Relaxed structures from a DFT study of these cases:
- cleavage on the (0001) plane of BeO (P63mc); wurtzite structure
- the (0001) surface of BeO (P63mc); wurtzite structure

They can include metastable forms, forms that only their symmetry keeps from distorting, and reference structures, such as a clean host or a free molecule. Many lattices were held, and may come from another functional. Learned potentials proposed many of the starting structures, and made any amorphous part.

A slab (10 Be and 10 O atoms, net moment 0.5 μB), relaxed in r2SCAN with the first 4 atoms held:
20
Lattice="2.6942 0 0 1.3471 2.3332 0 0 0 32.7" pbc="T T F"
O 2.694 1.554 15.002
Be 1.347 0.777 15.536
O 1.347 0.777 17.19
Be 2.694 1.554 17.724
O 2.694 1.554 6.338
Be 1.347 0.777 6.654
O 1.347 0.777 8.452
Be 2.694 1.554 8.907
O 2.694 1.554 10.627
Be 1.347 0.777 11.104
O 1.347 0.777 12.816
Be 2.694 1.554 13.292
O 2.694 1.554 19.424
Be 1.347 0.777 19.9
O 1.347 0.777 21.612
Be 2.694 1.554 22.09
O 2.694 1.554 23.802
Be 1.347 0.777 24.281
O 1.347 0.777 26.009
Be 2.694 1.554 26.482

A slab (40 Be and 40 O atoms, net moment 1.6 μB), relaxed in r2SCAN with the first 16 atoms held:
80
Lattice="5.3884 0 0 2.6942 4.6665 0 0 0 32.7" pbc="T T F"
O 2.694 1.555 15.002
O 5.388 1.555 15.002
O 4.041 3.889 15.002
O 6.736 3.889 15.002
Be 1.347 0.778 15.536
Be 4.041 0.778 15.536
Be 2.694 3.111 15.536
Be 5.388 3.111 15.536
O 1.347 0.778 17.19
O 4.041 0.778 17.19
O 2.694 3.111 17.19
O 5.388 3.111 17.19
Be 2.694 1.555 17.724
Be 5.388 1.555 17.724
Be 4.041 3.889 17.724
Be 6.736 3.889 17.724
O 2.694 1.555 6.339
O 5.388 1.555 6.339
O 4.041 3.889 6.339
O 6.736 3.889 6.339
Be 1.347 0.778 6.654
Be 4.041 0.778 6.654
Be 2.694 3.111 6.654
Be 5.388 3.111 6.654
O 1.347 0.778 8.453
O 4.041 0.778 8.453
O 2.694 3.111 8.453
O 5.388 3.111 8.453
Be 2.694 1.555 8.907
Be 5.388 1.555 8.907
Be 4.041 3.889 8.907
Be 6.736 3.889 8.907
O 2.694 1.555 10.628
O 5.388 1.555 10.628
O 4.041 3.889 10.628
O 6.736 3.889 10.628
Be 1.347 0.778 11.103
Be 4.041 0.778 11.103
Be 2.694 3.111 11.103
Be 5.388 3.111 11.103
O 1.347 0.778 12.816
O 4.041 0.778 12.816
O 2.694 3.111 12.816
O 5.388 3.111 12.816
Be 2.694 1.555 13.292
Be 5.388 1.555 13.292
Be 4.041 3.889 13.292
Be 6.736 3.889 13.292
O 2.694 1.555 19.424
O 5.388 1.555 19.424
O 4.041 3.889 19.424
O 6.736 3.889 19.424
Be 1.347 0.778 19.899
Be 4.041 0.778 19.899
Be 2.694 3.111 19.899
Be 5.388 3.111 19.899
O 1.347 0.778 21.612
O 4.041 0.778 21.612
O 2.694 3.111 21.612
O 5.388 3.111 21.612
Be 2.694 1.555 22.089
Be 5.388 1.555 22.089
Be 4.041 3.889 22.089
Be 6.736 3.889 22.089
O 2.694 1.555 23.802
O 5.388 1.555 23.802
O 4.041 3.889 23.802
O 6.736 3.889 23.802
Be 1.347 0.778 24.278
Be 4.041 0.778 24.278
Be 2.694 3.111 24.278
Be 5.388 3.111 24.278
O 1.347 0.778 26.008
O 4.041 0.778 26.008
O 2.694 3.111 26.008
O 5.388 3.111 26.008
Be 2.694 1.555 26.478
Be 5.388 1.555 26.478
Be 4.041 3.889 26.478
Be 6.736 3.889 26.478

A slab (40 Be and 40 O atoms), relaxed in r2SCAN with the first 24 atoms held:
80
Lattice="5.3884 0 0 2.6942 4.6665 0 0 0 34.4" pbc="T T F"
O 1.347 0.778 15.002
O 4.041 0.778 15.002
O 2.694 3.111 15.002
O 5.388 3.111 15.002
Be 2.694 1.556 15.536
Be 5.388 1.556 15.536
Be 4.041 3.889 15.536
Be 6.735 3.889 15.536
O 2.694 1.556 17.19
O 5.388 1.556 17.19
O 4.041 3.889 17.19
O 6.735 3.889 17.19
Be 1.347 0.778 17.724
Be 4.041 0.778 17.724
Be 2.694 3.111 17.724
Be 5.388 3.111 17.724
O 1.347 0.778 19.377
O 4.041 0.778 19.377
O 2.694 3.111 19.377
O 5.388 3.111 19.377
Be 2.694 1.556 19.912
Be 5.388 1.556 19.912
Be 4.041 3.889 19.912
Be 6.735 3.889 19.912
O 1.358 0.781 6.332
O 4.046 0.781 6.332
O 5.396 3.119 6.332
Be 5.396 1.56 6.702
Be 2.702 1.288 6.832
Be 4.285 4.03 6.832
Be 6.507 4.03 6.832
O 2.701 1.577 8.426
O 4.034 3.885 8.425
O 6.757 3.885 8.426
O 5.396 1.56 8.488
Be 1.325 0.799 8.981
Be 4.077 0.799 8.981
Be 2.701 3.115 8.977
Be 5.395 3.082 8.981
O 1.357 0.779 10.628
O 4.043 0.779 10.628
O 2.7 3.115 10.62
O 5.394 3.12 10.628
Be 2.699 1.558 11.169
Be 5.393 1.559 11.165
Be 4.047 3.893 11.169
Be 6.739 3.893 11.169
O 2.697 1.558 12.814
O 5.391 1.558 12.812
O 4.044 3.891 12.814
O 6.739 3.891 12.814
Be 1.349 0.78 13.356
Be 4.044 0.78 13.356
Be 2.697 3.113 13.356
Be 5.391 3.113 13.356
O 2.69 1.557 21.561
O 5.39 1.557 21.561
O 4.04 3.888 21.552
O 6.734 3.885 21.561
Be 1.345 0.763 22.108
Be 4.039 0.777 22.084
Be 2.704 3.117 22.109
Be 5.375 3.117 22.108
O 4.039 0.777 23.711
O 1.345 0.756 23.759
O 2.71 3.121 23.76
O 5.368 3.121 23.759
Be 2.677 1.563 24.242
Be 5.4 1.563 24.243
Be 6.733 3.871 24.242
Be 4.039 3.888 24.451
O 2.73 1.533 25.851
O 5.348 1.533 25.851
O 6.734 3.932 25.851
Be 4.039 0.777 26.019
O 4.04 3.888 26.314
Be 1.345 1.009 26.63
Be 2.491 2.994 26.63
Be 5.588 2.994 26.63
O 6.734 2.333 27.607

A slab (20 Be and 20 O atoms, net moment 0.8 μB), relaxed in r2SCAN with the first 8 atoms held:
40
Lattice="2.6942 0 0 0 4.6665 0 0 0 32.7" pbc="T T F"
O 0 1.555 15.002
O 1.347 3.889 15.002
Be 1.347 0.778 15.536
Be 0 3.111 15.536
O 1.347 0.778 17.19
O 0 3.111 17.19
Be 0 1.555 17.724
Be 1.347 3.889 17.724
O 0 1.555 6.335
O 1.347 3.889 6.335
Be 1.347 0.778 6.652
Be 0 3.111 6.652
O 1.347 0.778 8.451
O 0 3.111 8.451
Be 0 1.555 8.907
Be 1.347 3.889 8.907
O 0 1.555 10.627
O 1.347 3.889 10.627
Be 1.347 0.778 11.104
Be 0 3.111 11.104
O 1.347 0.778 12.816
O 0 3.111 12.816
Be 0 1.555 13.292
Be 1.347 3.889 13.292
O 0 1.555 19.423
O 1.347 3.889 19.423
Be 1.347 0.778 19.901
Be 0 3.111 19.901
O 1.347 0.778 21.612
O 0 3.111 21.612
Be 0 1.555 22.091
Be 1.347 3.889 22.091
O 0 1.555 23.803
O 1.347 3.889 23.803
Be 1.347 0.778 24.283
Be 0 3.111 24.283
O 1.347 0.778 26.011
O 0 3.111 26.011
Be 0 1.555 26.485
Be 1.347 3.889 26.485

A slab (20 Be and 20 O atoms), relaxed in r2SCAN with the first 8 atoms held:
40
Lattice="2.6942 0 0 0 4.6665 0 0 0 32.7" pbc="T T F"
O 2.694 1.555 15.002
O 1.347 3.889 15.002
Be 1.347 0.778 15.536
Be 2.694 3.111 15.536
O 1.347 0.778 17.19
O 2.694 3.111 17.19
Be 2.694 1.555 17.724
Be 1.347 3.889 17.724
O 2.694 1.547 6.339
O 1.347 3.88 6.344
Be 1.347 0.77 6.611
Be 2.694 3.102 6.621
O 1.347 0.769 8.472
O 2.694 3.104 8.469
Be 2.694 1.548 8.894
Be 1.347 3.88 8.894
O 2.694 1.55 10.631
O 1.347 3.883 10.63
Be 1.347 0.772 11.1
Be 2.694 3.106 11.101
O 1.347 0.773 12.816
O 2.694 3.108 12.817
Be 2.694 1.552 13.29
Be 1.347 3.885 13.291
O 2.694 1.557 19.425
O 1.347 3.891 19.424
Be 1.347 0.78 19.901
Be 2.694 3.114 19.899
O 1.347 0.782 21.614
O 2.694 3.114 21.613
Be 2.694 1.559 22.091
Be 1.347 3.893 22.09
O 2.694 1.56 23.805
O 1.347 3.894 23.804
Be 1.347 0.783 24.284
Be 2.694 3.116 24.282
O 1.347 0.784 26.016
O 2.694 3.118 26.011
Be 2.694 1.562 26.486
Be 1.347 3.895 26.482

A slab (20 Be and 20 O atoms, net moment 0.8 μB), relaxed in r2SCAN with the first 8 atoms held:
40
Lattice="2.6942 0 0 0 4.6665 0 0 0 32.7" pbc="T T F"
O 2.694 1.555 15.002
O 1.347 3.889 15.002
Be 1.347 0.778 15.536
Be 2.694 3.111 15.536
O 1.347 0.778 17.19
O 2.694 3.111 17.19
Be 2.694 1.555 17.724
Be 1.347 3.889 17.724
O 2.694 1.661 6.243
O 1.347 3.981 6.406
Be 1.347 0.933 6.513
Be 2.694 3.134 6.738
O 1.347 0.775 8.452
O 2.694 3.122 8.457
Be 2.694 1.555 8.887
Be 1.347 3.899 8.933
O 2.694 1.556 10.622
O 1.347 3.891 10.633
Be 1.347 0.781 11.107
Be 2.694 3.11 11.109
O 1.347 0.78 12.816
O 2.694 3.111 12.816
Be 2.694 1.556 13.296
Be 1.347 3.89 13.295
O 2.694 1.554 19.421
O 1.347 3.887 19.421
Be 1.347 0.776 19.9
Be 2.694 3.109 19.901
O 1.347 0.774 21.608
O 2.694 3.107 21.609
Be 2.694 1.551 22.09
Be 1.347 3.885 22.09
O 2.694 1.551 23.798
O 1.347 3.884 23.798
Be 1.347 0.773 24.281
Be 2.694 3.106 24.281
O 1.347 0.773 26.005
O 2.694 3.107 26.005
Be 2.694 1.551 26.483
Be 1.347 3.884 26.483

A slab (40 Be and 40 O atoms), relaxed in r2SCAN with the first 24 atoms held:
80
Lattice="5.3884 0 0 2.6942 4.6665 0 0 0 34.4" pbc="T T F"
O 2.695 1.555 14.467
O 5.389 1.555 14.467
O 4.042 3.888 14.467
O 6.736 3.888 14.467
Be 1.348 0.777 15.002
Be 4.042 0.777 15.002
Be 2.695 3.11 15.002
Be 5.389 3.11 15.002
O 1.348 0.777 16.655
O 4.042 0.777 16.655
O 2.695 3.11 16.655
O 5.389 3.11 16.655
Be 2.695 1.555 17.19
Be 5.389 1.555 17.19
Be 4.042 3.888 17.19
Be 6.736 3.888 17.19
O 2.695 1.555 18.843
O 5.389 1.555 18.843
O 4.042 3.888 18.843
O 6.736 3.888 18.843
Be 1.348 0.777 19.377
Be 4.042 0.777 19.377
Be 2.695 3.11 19.377
Be 5.389 3.11 19.377
Be 2.695 4.666 7.302
O 1.268 0.731 7.846
O 4.122 0.731 7.846
O 2.695 3.203 7.846
O 5.389 3.11 8.003
Be 2.695 1.555 8.239
Be 5.389 1.668 8.506
Be 4.14 3.832 8.506
Be 6.638 3.832 8.506
O 2.695 1.555 10.001
O 5.389 1.555 10.121
O 4.042 3.888 10.121
O 6.736 3.888 10.121
Be 1.357 0.783 10.624
Be 4.032 0.783 10.624
Be 2.695 3.099 10.624
Be 5.389 3.11 10.666
O 1.353 0.781 12.274
O 4.036 0.781 12.274
O 2.695 3.104 12.274
O 5.389 3.11 12.292
Be 2.695 1.555 12.826
Be 5.389 1.554 12.823
Be 4.041 3.889 12.823
Be 6.737 3.889 12.823
O 1.348 0.777 21.02
O 4.042 0.777 21.02
O 2.695 3.11 21.02
O 5.389 3.11 21.026
Be 5.389 1.547 21.565
Be 2.695 1.555 21.57
Be 4.035 3.892 21.565
Be 6.743 3.892 21.565
O 5.389 1.55 23.208
O 2.695 1.555 23.213
O 4.037 3.891 23.208
O 6.741 3.891 23.208
Be 5.389 3.11 23.664
Be 1.372 0.791 23.789
Be 4.017 0.791 23.789
Be 2.695 3.082 23.789
O 5.389 3.11 25.306
O 1.305 0.753 25.419
O 4.084 0.753 25.419
O 2.695 3.159 25.419
Be 5.389 1.55 25.714
Be 4.038 3.891 25.714
Be 6.74 3.891 25.714
Be 1.419 0.819 27.34
Be 3.97 0.819 27.34
Be 2.695 3.028 27.34
O 5.389 1.573 27.481
O 4.057 3.879 27.481
O 6.72 3.879 27.481
Be 5.389 3.11 27.656
O 2.695 1.555 27.766
